First-principles data

Formula  Symmetry  Case  Method  Remark  Result
Pd2Al3  #164  O interstitial, with one palladium atom dislodged from its original site  PBEsol + defect scattering theory  not checked against measurements; less reliable, as a host atom has left its site  residual resistivity in the dilute limit (averaged over directions) 27.9 μΩ cm per at.%
CoSi2  #225  Hf on Si's site near Si on Co's site  PBEsol + defect scattering theory  not checked against measurements  residual resistivity in the dilute limit 16.9 μΩ cm per at.%
Al6Re  #63  Cl interstitial  PBEsol + defect scattering theory  not checked against measurements; only the initial slope, as a whole at.% may add far less; a host atom left its site as it relaxed  residual resistivity in the dilute limit (averaged over directions) 45.4 μΩ cm per at.%
Al5W  #182  Al vacancy complexed with a N interstitial, Al(2d) vacancy  RPBE + defect scattering theory  not checked against measurements; only the initial slope, as a whole at.% may add far less; probably only metastable against splitting into two defects  residual resistivity in the dilute limit (averaged over directions) 57.0 μΩ cm per at.%